{"compound": "(11-20)-oriented CdInPSe surface", "space_group": "R3m", "system": "film thickness 4.2 Å", "method": "r²SCAN", "surface energy [J/m²]": 0.44}
{"compound": "InP", "system": "(100) film, about 14 Å thick, with N for the outermost P", "method": "HISS", "theoretical band gap [eV]": 1.08}
{"compound": "Pb2CdSnTe4", "space_group": "P4mm", "method": "HSE", "theoretical band gap [eV]": 0.00}
{"compound": "Mo3N2", "space_group": "C2/c", "system": "neutral Mo vacancy, 30-atom cell", "method": "r2SCAN+SOC", "density of states within about 0.4 eV of the Fermi level [states/eV per atom]": 0.538}
{"compound": "Sc7Co2S2", "space_group": "Imm2", "method": "GGA-PBEsol", "volume [Å³ per atom]": 17.8}
{"compound": "PdRh4Pt3Ag4", "space_group": "Cm", "method": "GGA-PBEsol", "formation energy [eV per atom]": 0.09}
{"compound": "(110)-oriented CaSiN2 surface", "space_group": "I-42d", "system": "film thickness 5.5 Å", "method": "HSE", "ionization potential [eV]": 4.84}
{"compound": "Ga4NP2As", "space_group": "Cm", "system": "Si-on-N substitution (Si_N), substitution level 1/4", "method": "r2SCAN+D4", "substitution energy [eV]": 1.22}
{"compound": "PbS2", "system": "thin film exposing the (010) face, roughly 10 angstroms thick", "method": "N12-SX", "theoretical band gap [eV]": 1.48}
{"compound": "Hf5ZrO6", "space_group": "P-6", "method": "SCAN", "remark": "doubtful: it includes the strain energy of another functional's geometry", "formation energy [eV per atom]": -2.90}
{"compound": "L12 VPd3", "system": "Bi-on-vanadium substitution (Bi_V), substitution level 1/8", "method": "GGA-PBEsol", "remark": "not the ground state", "density of states within about 0.4 eV of the Fermi level [states/eV per atom]": 0.960, "spin polarisation near the Fermi level [%]": 64.49, "net spin moment of the cell [μB]": 8.709, "largest spin moment on one atom [μB]": 1.550}
{"compound": "Pt2SSe2Te", "space_group": "P21", "system": "sheet, 1 layer", "method": "r2SCAN+rVV10", "remark": "doubtful", "ionization potential [eV]": 5.78}